Computed values

crystal	system	method	remark	Et − Ev (0/-1), a-HfO2 [eV]	trap level (0/-1) below EC of a-HfO2 [eV]	Et − Ev (0/-1), a-Al2O3 [eV]	trap level (0/-1) below EC of a-Al2O3 [eV]
oxygen interstitial close to the amorphous HfO2/amorphous Al2O3 interface	1.7 Å into the amorphous Al2O3 from interface 1, bonded to 2 Al + 1 Hf at charge +2, bonded to 3 Al at charge -2	HSE06 hybrid DFT	one site in one model; a metastable level; its depth differs with its charge; this method missed its lab check	2.52	3.03	2.61	2.83